* clean Ru(0001), reaction AlMe2(OiPr) → AlMe(OiPr)* + Me* (AlMe2(OiPr) = isopropoxodimethylaluminium) at a full inhibitor layer of butanethiol (bound by BuSH → C4H9S* + ½ H2; 5.7 per nm²), less one molecule per cell,, surface cell area 1.57 nm²: rev-vdW-DF2//r2SCAN+rVV10 (remark: not checked against measurements) reaction energy with the products still adsorbed, referenced to the separated reactants -1.07 eV
* loss of one I atom from adsorbed MoOI2 to the Mo(110) surface, leaving MoOI* and I*: optB88-vdW//rev-vdW-DF2 (remark: this method puts whole depositions too far uphill) surface reaction energy ΔE, each adsorbate in its own cell -0.47 eV